compound  system  theory  binding energy Eb of the ruthenium 3d5/2 level with respect to the Fermi energy after calibration to one experimental line [eV]  ΔEB(Ru 3d5/2) relative to the substrate line [eV]  initial-state Ru 3d5/2 chemical shift referenced to the substrate signal [eV]  final-state contribution to the Ru 3d5/2 core-level shift relative to the substrate peak [eV]
(2×2)-O_hcp/Ru(0001) at θ_O = 0.25  surface Ru atom (bonded to 9 Ru, and to O of the adsorbate; 1.2 Å below the adsorbate-free surface's top heavy atom) beside intact adsorbed MeCHO, at a coverage of 0.99/nm²  r²SCAN ΔSCF on r²SCAN+rVV10 geometries  279.75  -0.25  -0.22  -0.03